Crystal & Case & Method & Remark & Result \\
\hline
Ir thermal ALD on Ir(211) with Ir(CH$_2$CHCH$_2$)$_3$ as the precursor and N$_2$H$_4$ as the co-reactant & doses: 10 Pa for 2 s then 100 Pa for 10 s, with 5 s purges & a mean-field microkinetic model on r2SCAN+rVV10//rev-vdW-DF2 (worse than guessing on published processes) & this model missed its lab check; every site acts as a step edge in the model; the precursor already loosens a ligand as it lands; the model has no sink for the precursor's carbon, so any that stays limits growth; unlimited, CVD-like growth from an endless supply of gas, with solid C favoured & net Ir loading per cycle at T = 100 °C 17 atoms/nm²; net Ir loading per cycle at T = 200 °C 4000 atoms/nm²; net Ir loading per cycle at T = 400 °C 34 atoms/nm² \\
Ir(CH$_2$CHCH$_2$)(CO)$_3$–purge–SiH$_3$N(CH$_3$)$_2$–purge sequence for thermal ALD of IrSi on the Si-terminated IrSi(011) substrate (lattice constants b < a < c) & doses: 10 Pa for 2 s then 100 Pa for 10 s, with 5 s purges & a mean-field microkinetic model on r2SCAN+rVV10//rev-vdW-DF2 (worse than guessing on published processes) & this model missed its lab check; growth from the precursor alone may be false; the model has no sink for the precursor's carbon, so any that stays limits growth; no growth of IrSi, with solid SiC favoured; that may be false, as this functional puts deposition too far uphill; not yet steady & net Ir loading per cycle at T = 200 °C 0.00 atoms/nm²; net Si loading per cycle at T = 200 °C 0.00 atoms/nm² \\